Computed values

We ran TM on tetragonal TaZrTi₂O₈ (No. 89) and found that its net magnetization is 0.08 Bohr magnetons per atom.
When tetragonal Co₄PtCu₄ (No. 139) is calculated with DFT (PBEsol), the average volume per atom is 11.4 Å^3/atom.
When cubic NaBaHgBi (No. 216) (+1.5% (111) biaxial strain, out-of-plane dimension fixed) is calculated with DFT (PBEsol) (remark: doubtful), the reciprocal of the direction-averaged inverse hole effective mass is 0.189 m_e.
We ran PET-OMat-S (machine-learned potential) on orthorhombic Nb₂Ir₅Al (No. 47) and found that its Hill-averaged shear modulus G_H is 115.5 GPa, its E_VRH is 301.1 GPa, its Poisson's ratio ν_H in the Hill approximation is 0.304, its aggregate compressional wave velocity V_P is 5.066 km/s, its shear sound speed (polycrystalline) is 2.690 km/s and its θ_D^el is 360.8 K.